Computed values

BSe, sheet; PET-OMAD-S+D3(BJ) (machine-learned potential); E_f: -0.07 eV per atom